With r2SCAN+rVV10, we obtain for amorphous Si72Ca28 oxynitride with 17% N (remark: a learned potential made the glass) an optical dielectric constant of 2.70 and a static dielectric constant κ of 7.60.
Calculations on a-As-S-Te (35 at.% S and 25 at.% Te, balance As) with r²SCAN (remark: a learned potential made the glass) yield a dielectric constant κ (static) of 14.118.
Calculations on S_O in a-La2Hf2O7 (mean over sites) with HSE06 (remark: this method missed its lab check; a learned potential made the glass; often inside a band) yield a vertical CTL (+1 → +2) vs. VBM of -0.16 eV and an unrelaxed charge transition level, energy below E_CBM, +1 → +2 in the +1 geometry of 5.49 eV.
With r2SCAN with HSE06's shift, we obtain for amorphous titanium niobium lanthanum oxide (Ti0.53Nb0.37La0.1O2.135) (remark: a learned potential made the glass) a calculated band gap energy by the Tauc method of 4.200 eV and a n (λ = 633 nm) of 2.267.